formula	case	functional	remark	RA of the spin-up channel alone [fΩ m²]	spin-down specific resistance [fΩ m²]
Mn at the (20-21)[1-210] symmetric tilt grain boundary in hcp Ru	Ru-site substitution, solute areal density 1.39 nm⁻²	r2SCAN + Landauer transport	this method missed its lab check on pure metals' clean boundaries; what a magnetic solute adds depends strongly on the functional; may not be converged	1.05	1.13
fcc Rh Σ3(112)[1-10] symmetric tilt GB with Ni solute	Rh-site substitution, solute areal density 2.83 nm⁻²	PBEsol + Landauer transport	the same calculation in r2SCAN missed its lab check on pure metals' clean boundaries; the functionals differ widely on the added resistance; what a magnetic solute adds depends strongly on the functional; the functionals differ on the solute's moment; may not be converged; its magnetic state is unsure	0.822	0.822
Ti_Al substitutional defect at the Σ11 (113)/[1-10] symmetric tilt GB in L1₂ Al3Sc	boundary loaded with 1.81 solute atoms per nm²	PBEsol + Landauer transport	the same calculation in r2SCAN missed its lab check on pure metals' clean boundaries; the functionals differ widely on the added resistance; what a magnetic solute adds depends strongly on the functional; the functionals differ on the solute's moment; may not be converged	3.31	3.36
TaN (22-45) twin boundary (WC type)	-	LDA + Landauer transport	the same calculation in r2SCAN missed its lab check on pure metals' clean boundaries; a lower structure may exist; sensitive to the cell, as the crystal has few channels; its magnetic state is unsure	119	119
Mn on Ti sites of the (113) twin boundary in the C54 polymorph of TiSi2	2.79 solutes/nm², a < b < c setting	LDA + Landauer transport	the same calculation in r2SCAN missed its lab check on pure metals' clean boundaries; what a magnetic solute adds depends strongly on the functional; the functionals differ on the solute's moment; may not be converged; its magnetic state is unsure	4.25	4.25